At the r2SCAN level, Mg4Pt3 (P4/mmm) shows a volume per atom of 17.4 A^3/atom.
At the r²SCAN+rVV10 level, TiOBr2 (titanium oxydibromide) (Imm2) shows a volume per atom of 21.9 A^3/atom.